First-principles data

| Formula | Space group | Theory | B_0 [GPa] |
|---|---|---|---|
| monoclinic HfTiNi2Si8 | P2/m, no. 10 | PBEsol | 143 |
| Mg6HfO8 | Fm-3m | HISS | 143 |
| orthorhombic Ga5AlSb6 | C222, no. 21 | PBEsol | 52 |
| Rb2NaLiZn2Se4 | C222 | PET-OMat-S (machine-learned potential) | 23 |
| Nb2CrCu | Fm-3m | r²SCAN | 199 |
| tetragonal BaSr3AsBiO | I4mm, no. 107 | PBEsol | 41 |
| tetragonal V4CrNi | P4/mmm, no. 123 | PBEsol | 219 |
| trigonal KCu3S2 | P-3m1, no. 164 | PET-OMAD-S (machine-learned potential) | 19 |
| monoclinic Mg2Nb2S7 | C2/m, no. 12 | SevenNet-0 (machine-learned potential) | 41 |
| trigonal Ga5AlSb4As2 | P3m1, no. 156 | PBEsol | 53 |
| In2PdNi | P4/mmm | AM05 | 137 |
| rhombohedral W4Ru3 | R3m, no. 160 | MACE-MPA-0 (machine-learned potential) | 275 |
| cubic Rb2LiIrO6 | Fm-3m, no. 225 | PBEsol | 49 |
| rhombohedral Cs3WO3F3 | R3, no. 146 | PBEsol | 31 |
| rhombohedral In3Al2NAs4 | R3m, no. 160 | PET-OMAD-S (machine-learned potential) | 66 |
| orthorhombic Cu4AgIn | Cmmm, no. 65 | MACE-MPA-0 (machine-learned potential) | 108 |